At the PBE0-D3(BJ)/SMD//B3LYP-D4 level, the aqueous cleavage of the Zr-O bond of Zr(OH)3-OZr(OH)3 (a cluster model of ZrO2) by HF (3 further explicit waters, etchant at 1 mol/L, an alternative to the lowest path found, a path on which the metal first binds the new group) (remark: this method missed its lab check; the metal has fewer neighbors than in many solids, so may react far more easily than its film; the metal may hold too few waters; ωB97M-V's barriers on metals are below measured ones; forms with a further bridge, which can be much lower, were left out) shows a ΔG‡(25 °C, largest rise from reactants or any earlier minimum) of 45.0 kJ mol⁻¹.

According to LC-ωPBE-D3(BJ)/SMD//B3LYP-D4, cleavage of the W–O bond by the oxygen atom of NH2OH in a WO2(OH)-OWO2OH cluster representing WO3 in water (with 3 extra explicit water molecules and 1 M etchant, route where the new group first attaches to the metal) (remark: this method missed its lab check; rough, as its top isn't a saddle; B3LYP-D4 and ωB97M-V disagree, so the saddle may be misplaced; the metal has fewer neighbors than in many solids, so may react far more easily than its film; the metal may hold too few waters; ωB97M-V's barriers on metals are below measured ones; forms with a further bridge, which can be much lower, were left out) has a ΔG‡(25 °C, largest rise from reactants or any earlier minimum) of 67.6 kJ mol⁻¹ and a common logarithm of the transition-state theory (TST) rate per bond per second in 1 molar etchant at 25 °C of 1.0.

According to r2SCAN-D4/SMD//B3LYP-D4, the oxidation of the Si-Ge bond in the SiGe cluster model Si(GeH3)(OH)2-GeH3 by aqueous peracetic acid (reactants plus 3 explicit H2O, etchant conc. 1 M, multistep oxidative route) (remark: this method missed its lab check; ωB97M-V's barriers for Ge and SiGe are far above those from measured etch rates) has a ΔG‡(25 °C, largest rise from reactants or any earlier minimum) of 55.9 kJ mol⁻¹ and a common logarithm of the transition-state theory (TST) rate per bond per second in 1 molar etchant at 25 °C of 3.0.

At the LC-ωPBE-D3(BJ)/SMD//B3LYP-D4 level, Ga–N bond rupture by aqueous HF2⁻ attack on the [Ga(OH)3–NH2]⁻ cluster used to model GaN in alkali (with 3 extra explicit water molecules and 1 M etchant, route where the new group first attaches to the metal) (remark: this method missed its lab check; continuum solvation is poor at so high a charge; the metal has fewer neighbors than in many solids, so may react far more easily than its film; the metal may hold too few waters; ωB97M-V's barriers on metals are below measured ones) shows a ΔG‡(25 °C, largest rise from reactants or any earlier minimum) of 17.4 kJ mol⁻¹ and a common logarithm of the transition-state theory (TST) rate per bond per second in 1 molar etchant at 25 °C of 9.7.

According to DLPNO-CCSD(T)/CBS//B3LYP-D4 plus ωB97M-V/SMD solvation, the aqueous cleavage of the Si-O bond of Si(OH)3-OH by two HF (3 further explicit waters, etchant at 1 mol/L, its parts already together, associative path) (remark: this method missed its lab check) has a ΔG‡(25 °C, largest rise from reactants or any earlier minimum) of 64.9 kJ mol⁻¹ and a log10 k (Eyring, per bond, k in s⁻¹, 25 °C, 1 M preassociated etchant) of 1.4.

According to ωB97M-V/C-PCM//B3LYP-D4, the aqueous Ge(OH)3-OGeH3 + HF2⁻ reaction (Ge–O cleavage, GeO2 cluster model) (3 extra explicit H2O, [etchant] = 1 M, associative pathway) (remark: this method missed its lab check) has a ΔG‡(25 °C, largest rise from reactants or any earlier minimum) of 34.6 kJ mol⁻¹ and a common logarithm of the transition-state theory (TST) rate per bond per second in 1 molar etchant at 25 °C of 6.7.

At the ωB97M-V/SMD//B3LYP-D4 level, the aqueous oxidation of the Si-H bond of Si-H at a corner of a ten-atom cage cut from silicon and capped with H, as on a (111) face (a cluster model of silicon) by H2O2 (reactants plus 3 explicit H2O, etchant conc. 1 M, multistep oxidative route) (remark: this method missed its lab check) shows a ΔG‡(25 °C, largest rise from reactants or any earlier minimum) of 145.6 kJ mol⁻¹, a common logarithm of the transition-state theory (TST) rate per bond per second in 1 molar etchant at 25 °C of -12.7 and a common logarithm of the per-bond second-order rate constant k2 in L mol⁻¹ s⁻¹ (Eyring theory, 25 °C, infinite dilution) of -12.7.

According to r2SCAN-D4/SMD//B3LYP-D4, the breaking of the Si-O bond in a cluster model of SiO2, Si(OH)3-OSi(OH)3, on reaction with H3PO4 in the aqueous phase (3 extra explicit H2O, [etchant] = 1 M, associative pathway) (remark: this method missed its lab check) has a ΔG‡(25 °C, largest rise from reactants or any earlier minimum) of 68.4 kJ mol⁻¹ and a common logarithm of the transition-state theory (TST) rate per bond per second in 1 molar etchant at 25 °C of 0.8.

According to r2SCAN-D4/SMD//B3LYP-D4, the aqueous cleavage of the Si-O bond of Si(CH2Cl)(OH)2-OSiH3 (a cluster model of a low-k film or a silane's monolayer) by HF with H3O⁺ (associative route in 1 M pre-associated etchant with 3 extra explicit solvent waters, an alternative to the lowest-lying route located) (remark: this method missed its lab check; the vibrations don't confirm a saddle) has a ΔG‡(25 °C, largest rise from reactants or any earlier minimum) of 66.2 kJ mol⁻¹.

At the ωB97M-V/SMD//B3LYP-D4 level, the oxidation of the Si-Ge bond in the SiGe cluster model Si(GeH3)2(OH)-GeH3 by aqueous peracetic acid (reactants plus 3 explicit H2O, etchant conc. 1 M, multistep oxidative route) (remark: this method missed its lab check; ωB97M-V's barriers for Ge and SiGe are far above those from measured etch rates) shows a ΔG‡(25 °C, largest rise from reactants or any earlier minimum) of 87.9 kJ mol⁻¹, a common logarithm of the transition-state theory (TST) rate per bond per second in 1 molar etchant at 25 °C of -2.6 and a common logarithm of the per-bond second-order rate constant k2 in L mol⁻¹ s⁻¹ (Eyring theory, 25 °C, infinite dilution) of -2.6.

According to PBE0-D3(BJ)/SMD//B3LYP-D4, the aqueous cleavage of the Sn-O bond of Sn(OH)3-OSn(OH)2CH3 (a cluster model of a tin-oxo resist) by H2O2 (keeping its O-O bond) (3 further explicit waters, etchant at 1 mol/L, a path on which the metal first binds the new group) (remark: this method missed its lab check; rough, as its top isn't a saddle; the metal has fewer neighbors than in many solids, so may react far more easily than its film; the metal may hold too few waters; ωB97M-V's barriers on metals are below measured ones; forms with a further bridge, which can be much lower, were left out) has a ΔG‡(25 °C, largest rise from reactants or any earlier minimum) of 41.1 kJ mol⁻¹ and a common logarithm of the transition-state theory (TST) rate per bond per second in 1 molar etchant at 25 °C of 5.6.

At the r2SCAN-D4/SMD//B3LYP-D4 level, Si–N bond cleavage by F⁻ in the silicon nitride cluster model Si(NH2)2(OH)-NH2 in aqueous solution (3 extra explicit H2O, [etchant] = 1 M, associative pathway) (remark: this method missed its lab check; ωB97M-V's Si-N barriers are far below those from measured etch rates) shows a ΔG‡(25 °C, largest rise from reactants or any earlier minimum) of 53.8 kJ mol⁻¹ and a common logarithm of the transition-state theory (TST) rate per bond per second in 1 molar etchant at 25 °C of 3.4.